{"formula": "FeTe2O5Br", "sg": "No. 14", "xc": "PBE+U", "remark": "in its own antiferromagnetic order", "net magnetic moment μ [Bohr magnetons per atom]": 0.00}